DFT results

When K3PtIn3O8 (R-3m) is calculated with DFT-r2SCAN, the hole eff. mass (ab plane) is 1.9 mₑ and the c-axis hole mass m_h,c is 9.1 mₑ.
We ran r2SCAN+rVV10 on Ni3CoSe8 (C2/m) and found that its ε_2^inter(0.5 eV) is 41, its ε_2^inter(0.75 eV) is 34, its ε_2^inter(1 eV) is 29, its ε_2^inter(1.25 eV) is 30, its ε_2^inter(1.5 eV) is 30 and its ε_2^inter(2 eV) is 22.
We ran DFT-r2SCAN on CoZr2S4 (Cm) and found that its average Bader volume of Co is 12.2 Å^3, its average Bader volume of Zr is 12.6 Å^3 and its average Bader volume of S is 24.6 Å^3.
When Fe4CoAl (P4/mmm) is calculated with DFT-r2SCAN, the ε_2^inter(0.5 eV) is 70, the ε_2^inter(0.75 eV) is 46, the ε_2^inter(1 eV) is 27, the ε_2^inter(1.25 eV) is 25, the ε_2^inter(1.5 eV) is 24 and the ε_2^inter(2 eV) is 18.
We ran r2SCAN+rVV10 on Y8GeAs3Te4 (R-3m) and found that its resistivity–mean free path product along the worst axis is 34.2 ×10⁻¹⁶ Ω m².
We ran r2SCAN+U on NiNb3(PO4)6 (P1) and found that its formation energy is -2.54 eV per atom.
When LaMoO4F (P2_1/c) is calculated with DFT-r2SCAN, the number of 5d electrons per lanthanum atom in filled states is 1.0, the DOS-weighted average of E − E_VBM over occupied La 5d states is -2.60 eV, the number of 4f electrons per lanthanum atom in filled states is 0.2, the DOS-weighted average of E − E_VBM over occupied La 4f states is -1.65 eV, the number of 4d electrons per molybdenum atom in filled states is 3.4 and the DOS-weighted average of E − E_VBM over occupied Mo 4d states is -3.40 eV.
When CaMnSnBr6 (P-31c) is calculated with r2SCAN+U+rVV10, the DOS-weighted average of E − E_VBM over occupied Br 4p states is -2.21 eV.
When HfTaSi2As2 (P4mm) is calculated with DFT-r2SCAN, the reflectance (λ = 450 nm) is 51 %, the reflectance (λ = 550 nm) is 46 %, the reflectance (λ = 633 nm) is 43 % and the reflectance (λ = 650 nm) is 42 %.
We ran r2SCAN+rVV10 on C14H17N3O3 (P-1) and found that its C–O nearest-neighbor distance is 1.41 angstrom.
We ran DFT-r2SCAN on Ba6IrCu (R-3) and found that its shear modulus G is 6.6 GPa, its Young's modulus is 16.8 GPa, its Poisson's ratio is 0.27, its density ρ is 4.45 g/cm³, its B is 11.9 GPa and its A^U is 0.84.
We ran r2SCAN+U on BaMn(CO3)2 (R-3) and found that its average Ba Bader charge is 1.70 e, its average Mn Bader charge is 1.64 e, its average C Bader charge is 2.36 e and its average O Bader charge is -1.34 e.
When Hf5Mn4In (P4/mmm) is calculated with DFT-r2SCAN (remark: metallic, and in good metals electrons carry most of the heat), the ratio of bulk modulus to shear modulus is 2.01, the longitudinal wave velocity is 4.14 km/s, the transverse elastic wave velocity v_t is 2.27 km/s, the average elastic wave velocity v_m is 2.53 km/s, the Θ_D is 288 K and the amorphous limit of the lattice thermal conductivity is 0.71 W/m·K.
We ran DFT-r2SCAN on Sc5Ru4Ga (P4/mmm) and found that its number of 4p electrons per gallium atom in filled states is 2.4 and its E_F-referenced center of mass of the occupied Ga 4p partial DOS is -2.27 eV.
We ran r2SCAN+rVV10 shifted to the HSE06 gap on NaBa2CeSe4 (P2/m) and found that its calculated E_onset − E_g is 1.60 eV, its E_onset (direct absorption, α = 10/μm) is 4.03 eV, its linear absorption coefficient (direct transitions, 589 nm) is 0.013 per μm and its ideal PCE at 0.5 μm absorber thickness (direct transitions only) is 4.4 %.
We ran DFT-r2SCAN on Mg2Ir5ZnSi2 (P4/mbm) (remark: metallic, and in good metals electrons carry most of the heat) and found that its ratio of bulk modulus to shear modulus is 2.79, its longitudinal wave velocity is 4.84 km/s, its transverse elastic wave velocity v_t is 2.38 km/s, its average elastic wave velocity v_m is 2.68 km/s, its Θ_D is 325 K and its amorphous limit of the lattice thermal conductivity is 0.89 W/m·K.
When Ca2MgAg3Ga4 (P-4m2) is calculated with DFT-r2SCAN, the formation energy is -0.30 eV per atom.
We ran DFT-r2SCAN on SrMnZr2N4 (Cmcm) and found that its number of 3d electrons per manganese atom in filled states is 5.3, its E_F-referenced center of mass of the occupied Mn 3d partial DOS is -3.00 eV, its number of 4d electrons per zirconium atom in filled states is 2.2, its E_F-referenced center of mass of the occupied Zr 4d partial DOS is -4.10 eV, its number of 2p electrons per nitrogen atom in filled states is 4.3 and its E_F-referenced center of mass of the occupied N 2p partial DOS is -3.93 eV.
We ran DFT-r2SCAN on BaAg2SiO4 (I222) and found that its pressure derivative of the band gap is 12.0 meV/GPa, its calculated slope of E_g versus the natural logarithm of volume is -1.08 eV, its calculated direct band gap deformation potential ∂E_g,dir/∂ln V is -0.63 eV and its B is 90.1 GPa.
We ran r2SCAN+U on Sr2WMoO6 (P21/c) and found that its effective mass of electrons is 3.20 mₑ.
We ran DFT-r2SCAN on Y3Mg3Pd2Au (P-62m) and found that its K_0 is 76 GPa.
When MgNb2Rh3Bi3 (Cc) is calculated with DFT-HSE06, the calculated band gap E_g is 1.27 eV.
When Zr3RhPt2Zn2Al (Amm2) is calculated with DFT-r2SCAN, the L* value is 80, the a* value is -3, the CIELAB b* is 6 and the C* value in CIELAB color space is 7.
When NaTlTcCl6 (P-31c) is calculated with r2SCAN+rVV10, the calculated minimum direct band gap is 1.81 eV and the calculated fundamental gap including spin–orbit effects is 1.77 eV.